Simulation summary

With transition-state theory on r²SCAN+rVV10, we obtain for the reaction OH* + BuSH → SBu* + H2O (BuSH = butanethiol) on hydroxylated monoclinic HfO2(-111) slab with a terminal OH density of 2.3 nm⁻² and a bridging OH density of 2.3 nm⁻² (A = 1.31 nm², P = 10 Pa) (remark: this method missed its lab check on sticking probabilities; a lower path may exist; with estimated vibrations) a log10 of the net rate per site in s⁻¹ at 150 °C, ignoring competing reactions of 1.7, a log10 of the net rate per site in s⁻¹ at 250 °C, ignoring competing reactions of 2.1, a log10 of the net rate per site in s⁻¹ at 350 °C, ignoring competing reactions of 2.1 and a log10 of the net rate per site in s⁻¹ at 450 °C, ignoring competing reactions of 2.1.